DFT results

Formula	Symmetry	Case	Theory	Result	lab value
TaWCrC	No. 164	under uniaxial strain of +2.4% in the [0001] direction	LDA	lattice constant a 2.958 Å; lattice constant c 13.44 Å; mass per unit volume 13.99 g/cm^3; average nearest-neighbour interatomic distance 2.261 Å; minimum first-shell distance around Cr 2.632 Å; maximum distance from Cr to its first-shell neighbors 2.958 Å	-
CoAuInBi	No. 31	-	r2SCAN	lattice constant a 3.425 Å; unit cell dimension b 7.111 Å; lattice constant c 6.733 Å; mass per unit volume 11.74 g/cm^3; average nearest-neighbour interatomic distance 2.654 Å; minimum first-shell distance around Au 2.746 Å	-
MnI2	No. 12	under uniaxial strain of -1.6% in the [010] direction	rev-vdW-DF2	lattice constant a 7.145 Å; unit cell dimension b 4.019 Å; lattice constant c 6.766 Å; mass per unit volume 5.277 g/cm^3; average nearest-neighbour interatomic distance 2.863 Å; minimum first-shell distance around Mn 2.863 Å	unstrained MnI2 (P-3m1): density 5 g/cm³ (given as specific gravity)
BaSrTi2O6	No. 38	-	PBE	lattice constant a 7.913 Å; unit cell dimension b 5.677 Å; lattice constant c 5.709 Å; mass per unit volume 5.396 g/cm^3; average nearest-neighbour interatomic distance 2.063 Å	-
Sn3MgO4	No. 99	-	rVV10	lattice constant a 3.907 Å; lattice constant c 9.604 Å; mass per unit volume 5.034 g/cm^3; average nearest-neighbour interatomic distance 2.166 Å	-
Hf2PtNiGe2	P-4m2	+2% biaxial strain in the (001) plane	PBE	lattice constant a 4.324 Å; lattice constant c 5.964 Å; mass per unit volume 11.26 g/cm^3; average nearest-neighbour interatomic distance 2.599 Å; minimum first-shell distance around Pt 2.655 Å; maximum distance from Pt to its first-shell neighbors 2.674 Å	-
AlBNP	No. 187	-	PBE+D3(BJ)	lattice constant a 3.157 Å; lattice constant c 6.503 Å; mass per unit volume 2.449 g/cm^3; average nearest-neighbour interatomic distance 1.822 Å; minimum first-shell distance around N 1.822 Å; maximum distance from N to its first-shell neighbors 1.822 Å	-
GaAl2	No. 139	at a pressure of 7.5 GPa	PBEsol	lattice constant a 2.816 Å; lattice constant c 11.45 Å; mass per unit volume 4.524 g/cm^3; average nearest-neighbour interatomic distance 2.752 Å; minimum first-shell distance around Ga 2.764 Å; maximum distance from Ga to its first-shell neighbors 2.816 Å	-
Hf2ZrTiO8	Cmm2	-1% uniaxial strain along [100]	PBE	lattice constant a 6.731 Å; unit cell dimension b 6.816 Å; lattice constant c 6.377 Å; mass per unit volume 7.083 g/cm^3; average nearest-neighbour interatomic distance 2.027 Å; minimum first-shell distance around Hf 2.056 Å	-
Fe3Ni5	No. 25	+1% isotropic strain within the (001) plane	PBE	lattice constant a 2.533 Å; unit cell dimension b 7.123 Å; lattice constant c 5.034 Å; mass per unit volume 8.427 g/cm^3; average nearest-neighbour interatomic distance 2.488 Å; minimum first-shell distance around Ni 2.467 Å	-
TiTaNb4N6	No. 156	-	PBE	lattice constant a 2.951 Å; lattice constant c 17.11 Å; mass per unit volume 8.804 g/cm^3; average nearest-neighbour interatomic distance 2.216 Å	-
Cd3SeTe2	No. 21	-	r2SCAN	lattice constant a 4.527 Å; unit cell dimension b 7.612 Å; lattice constant c 10.27 Å; mass per unit volume 6.303 g/cm^3; average nearest-neighbour interatomic distance 2.787 Å	-